r2SCAN+rVV10 predicts that Sc3GaO6 (space group R-3, #148) has an electron DOS mass of 6.33 m0, a valence-band DOS effective mass of 7.28 m0, a minimum energy separation to the next conduction band for states near the CBM of 0.11 eV, a minimum directional electron effective mass of 3.57 m0, a m*e along the heaviest axis of 3.73 m0 and a magnitude of the exchange splitting of the conduction band edge of 0.00 eV.
r2SCAN+rVV10 predicts that bismuth orthosilicate (space group I-43d, #220) has an electron DOS mass of 10.91 m0, a valence-band DOS effective mass of 2.59 m0, a minimum energy separation to the next conduction band for states near the CBM of 0.00 eV, a minimum directional electron effective mass of 2.27 m0, a m*e along the heaviest axis of 2.27 m0 and a magnitude of the exchange splitting of the conduction band edge of 0.00 eV.
r2SCAN+rVV10 predicts that PbMgCdO4 (space group Imma, #74) has an electron DOS mass of 0.23 m0, a valence-band DOS effective mass of 12.61 m0, a minimum energy separation to the next conduction band for states near the CBM of 2.34 eV, a minimum directional electron effective mass of 0.21 m0, a m*e along the heaviest axis of 0.26 m0 and a magnitude of the exchange splitting of the conduction band edge of 0.00 eV.
r²SCAN gives MgIn2GeN4 (space group Pmn21, #31) an electron DOS mass of 0.15 m0, a valence-band DOS effective mass of 2.13 m0, a minimum energy separation to the next conduction band for states near the CBM of 2.67 eV, a minimum directional electron effective mass of 0.16 m0, a m*e along the heaviest axis of 0.16 m0 and a magnitude of the exchange splitting of the conduction band edge of 0.00 eV.
r²SCAN gives cubic lead titanate (space group Pm-3m, #221) an electron DOS mass of 5.92 m0, a valence-band DOS effective mass of 1.13 m0, a minimum energy separation to the next conduction band for states near the CBM of 0.00 eV, a minimum directional electron effective mass of 0.76 m0, a m*e along the heaviest axis of 0.76 m0 and a magnitude of the exchange splitting of the conduction band edge of 0.00 eV.
r2SCAN+rVV10 gives Mg5CdO6 (space group C2/m, #12) an electron DOS mass of 0.34 m0, a valence-band DOS effective mass of 1.72 m0, a minimum energy separation to the next conduction band for states near the CBM of 3.51 eV, a minimum directional electron effective mass of 0.35 m0, a m*e along the heaviest axis of 0.35 m0 and a magnitude of the exchange splitting of the conduction band edge of 0.00 eV.
r²SCAN gives lithium metagermanate (space group Cmc21, #36) an electron DOS mass of 0.54 m0, a valence-band DOS effective mass of 7.56 m0, a minimum energy separation to the next conduction band for states near the CBM of 3.29 eV, a minimum directional electron effective mass of 0.48 m0, a m*e along the heaviest axis of 0.59 m0 and a magnitude of the exchange splitting of the conduction band edge of 0.00 eV.
r2SCAN+rVV10 predicts that rhombohedral manganese bismuth selenide has an electron DOS mass of 0.14 m0, a valence-band DOS effective mass of 1.60 m0, a minimum energy separation to the next conduction band for states near the CBM of 0.63 eV, a minimum directional electron effective mass of 0.14 m0, a m*e along the heaviest axis of 0.74 m0 and a magnitude of the exchange splitting of the conduction band edge of 0.17 eV.
r²SCAN gives monoclinic Cu2SiS3 an electron DOS mass of 0.32 m0, a valence-band DOS effective mass of 2.06 m0, a minimum energy separation to the next conduction band for states near the CBM of 0.54 eV, a minimum directional electron effective mass of 0.23 m0, a m*e along the heaviest axis of 0.43 m0 and a magnitude of the exchange splitting of the conduction band edge of 0.00 eV.
r2SCAN+rVV10 gives zircon (ZrSiO4) an electron DOS mass of 10.82 m0, a valence-band DOS effective mass of 3.41 m0, a minimum energy separation to the next conduction band for states near the CBM of 0.00 eV, a minimum directional electron effective mass of 2.36 m0, a m*e along the heaviest axis of 11.04 m0 and a magnitude of the exchange splitting of the conduction band edge of 0.00 eV.
r2SCAN+rVV10 predicts that K2MgZnF6 (space group Fm-3m, #225) has an electron DOS mass of 0.53 m0, a valence-band DOS effective mass of 25.70 m0, a minimum energy separation to the next conduction band for states near the CBM of 3.50 eV, a minimum directional electron effective mass of 0.54 m0, a m*e along the heaviest axis of 0.54 m0 and a magnitude of the exchange splitting of the conduction band edge of 0.00 eV.
r2SCAN+rVV10, without spin-orbit coupling, at 300 K gives ordered GaTe0.5S2.5 (space group P1, #1) an electron DOS mass of 1.30 m0 and a valence-band DOS effective mass of 3.26 m0.
a calculation of effective masses (r2SCAN on HSE06's structure, without spin-orbit coupling) gives Ca2CeO4 (space group Pbam) an electron DOS mass of 22.80 m0, a valence-band DOS effective mass of 3.43 m0, an average hole effective mass of 3.48 m0, a minimum energy separation to the next conduction band for states near the CBM of 0.00 eV, a minimum directional electron effective mass of 9.27 m0 and a magnitude of the exchange splitting of the conduction band edge of 0.00 eV.
r²SCAN predicts that CaBi2Te4 (space group R-3m, #166) has an electron DOS mass of 0.26 m0, a valence-band DOS effective mass of 0.30 m0, a ⟨mh*⟩ (r²SCAN) of 0.29 m0, a minimum energy separation to the next conduction band for states near the CBM of 0.15 eV, a minimum directional electron effective mass of 0.19 m0 and a m*e along the heaviest axis of 0.66 m0.
r2SCAN+rVV10 gives nadorite (PbSbO2Cl) an electron DOS mass of 0.33 m0, a valence-band DOS effective mass of 3.36 m0, a minimum energy separation to the next conduction band for states near the CBM of 0.57 eV, a minimum directional electron effective mass of 0.29 m0, a m*e along the heaviest axis of 0.40 m0 and a magnitude of the exchange splitting of the conduction band edge of 0.00 eV.
r2SCAN+U+rVV10, without spin-orbit coupling, at 300 K predicts that InCrO3 (space group Pnma, #62) has an electron DOS mass of 0.35 m0 and a valence-band DOS effective mass of 3.95 m0.
r²SCAN predicts that titanium nitride fluoride (space group Pmmn, #59) has an electron DOS mass of 2.31 m0, a valence-band DOS effective mass of 1.45 m0, a minimum energy separation to the next conduction band for states near the CBM of 0.66 eV, a minimum directional electron effective mass of 0.49 m0, a magnitude of the exchange splitting of the conduction band edge of 0.00 eV and an energy separation to the next conduction band at the CBM of 0.78 eV.
a calculation of effective masses (r2SCAN on HSE06's structure, without spin-orbit coupling) gives Mg2GaPN4 (space group Pmn21, #31) an electron DOS mass of 0.34 m0, a valence-band DOS effective mass of 3.47 m0, an average hole effective mass of 1.83 m0, a minimum energy separation to the next conduction band for states near the CBM of 1.36 eV, a minimum directional electron effective mass of 0.24 m0 and a m*e along the heaviest axis of 0.45 m0.
r2SCAN+rVV10 predicts that wurtz-stannite AgCd2GaS4 has an electron DOS mass of 0.17 m0, a valence-band DOS effective mass of 1.49 m0, a minimum energy separation to the next conduction band for states near the CBM of 1.38 eV, a minimum directional electron effective mass of 0.17 m0, a m*e along the heaviest axis of 0.18 m0 and a magnitude of the exchange splitting of the conduction band edge of 0.00 eV.
r2SCAN+rVV10 gives YCu3Cr4O12 (space group Im-3, #204) an electron DOS mass of 2.67 m0, a valence-band DOS effective mass of 4.92 m0, a minimum energy separation to the next conduction band for states near the CBM of 0.00 eV, a minimum directional electron effective mass of 1.42 m0, a m*e along the heaviest axis of 1.42 m0 and a magnitude of the exchange splitting of the conduction band edge of 0.00 eV.
r²SCAN predicts that PbGe4O9 (space group C2) has an electron DOS mass of 4.74 m0, a valence-band DOS effective mass of 8.29 m0, a minimum energy separation to the next conduction band for states near the CBM of 1.16 eV, a minimum directional electron effective mass of 0.83 m0, a m*e along the heaviest axis of 21.36 m0 and a magnitude of the exchange splitting of the conduction band edge of 0.00 eV.
r²SCAN gives zinc metagermanate ilmenite an electron DOS mass of 0.25 m0, a valence-band DOS effective mass of 10.38 m0, a minimum energy separation to the next conduction band for states near the CBM of 3.65 eV, a minimum directional electron effective mass of 0.25 m0, a m*e along the heaviest axis of 0.26 m0 and a magnitude of the exchange splitting of the conduction band edge of 0.00 eV.
a calculation of effective masses (r2SCAN on HSE06's structure, without spin-orbit coupling) gives Zn3Al2Se6 (space group C2, #5) an electron DOS mass of 0.18 m0, a valence-band DOS effective mass of 5.73 m0, an average hole effective mass of 1.91 m0, a minimum energy separation to the next conduction band for states near the CBM of 0.79 eV, a minimum directional electron effective mass of 0.18 m0 and a m*e along the heaviest axis of 0.19 m0.
r²SCAN gives CaBi2Se4 (space group R-3m, #166) an electron DOS mass of 0.25 m0, a valence-band DOS effective mass of 0.35 m0, a ⟨mh*⟩ (r²SCAN) of 0.37 m0, a minimum energy separation to the next conduction band for states near the CBM of 0.42 eV, a minimum directional electron effective mass of 0.17 m0 and a m*e along the heaviest axis of 0.64 m0.
r2SCAN+U+rVV10, without spin-orbit coupling, at 300 K predicts that hexagonal SrNiO3 (space group P63/mmc) has an electron DOS mass of 5.07 m0 and a valence-band DOS effective mass of 1.91 m0.
r²SCAN gives ZnIn2GeN4 (space group I-42m) an electron DOS mass of 0.10 m0, a valence-band DOS effective mass of 2.06 m0, a minimum energy separation to the next conduction band for states near the CBM of 2.92 eV, a minimum directional electron effective mass of 0.10 m0, a m*e along the heaviest axis of 0.11 m0 and a magnitude of the exchange splitting of the conduction band edge of 0.00 eV.
r²SCAN predicts that NaScP2S6 (space group P-31c) has an electron DOS mass of 8.62 m0, a valence-band DOS effective mass of 7.48 m0, a minimum energy separation to the next conduction band for states near the CBM of 0.00 eV, a minimum directional electron effective mass of 2.31 m0, a m*e along the heaviest axis of 12.1 m0 and a magnitude of the exchange splitting of the conduction band edge of 0.00 eV.
r2SCAN+rVV10 gives ordered Ga1.5Al0.5O3 (space group R-3, #148) an electron DOS mass of 0.29 m0, a valence-band DOS effective mass of 13.49 m0, a minimum energy separation to the next conduction band for states near the CBM of 2.75 eV, a minimum directional electron effective mass of 0.29 m0, a m*e along the heaviest axis of 0.31 m0 and a magnitude of the exchange splitting of the conduction band edge of 0.00 eV.
r2SCAN+rVV10 gives InGaAsP (space group R3m, #160) an electron DOS mass of 0.07 m0, a valence-band DOS effective mass of 0.90 m0, a minimum energy separation to the next conduction band for states near the CBM of 1.23 eV, a minimum directional electron effective mass of 0.06 m0, a m*e along the heaviest axis of 0.12 m0 and a magnitude of the exchange splitting of the conduction band edge of 0.00 eV.
r²SCAN predicts that ordered Mg0.2Cd0.8O (space group P3m1, #156) has an electron DOS mass of 0.16 m0, a valence-band DOS effective mass of 2.56 m0, a minimum energy separation to the next conduction band for states near the CBM of 0.45 eV, a minimum directional electron effective mass of 0.15 m0, a m*e along the heaviest axis of 0.33 m0 and a magnitude of the exchange splitting of the conduction band edge of 0.00 eV.
r2SCAN+rVV10 gives Ca2(O2)F2 (space group C2/m, #12) an electron DOS mass of 2.66 m0, a valence-band DOS effective mass of 14.56 m0, a minimum energy separation to the next conduction band for states near the CBM of 1.66 eV, a minimum directional electron effective mass of 0.98 m0, a m*e along the heaviest axis of 7.31 m0 and a magnitude of the exchange splitting of the conduction band edge of 0.00 eV.
r²SCAN predicts that Ba3GeO5 (space group I4/mcm, #140) has an electron DOS mass of 0.46 m0, a valence-band DOS effective mass of 7.24 m0, a minimum energy separation to the next conduction band for states near the CBM of 0.54 eV, a minimum directional electron effective mass of 0.42 m0, a m*e along the heaviest axis of 0.50 m0 and a magnitude of the exchange splitting of the conduction band edge of 0.00 eV.